## inverse perovskite Sc3InN, Pd substituting for In (PdIn), 25% Pd doping
DFT-HSE06 results
D(E) averaged from about 0.4 eV below to about 0.4 eV above E_F: 0.291 states/eV per atom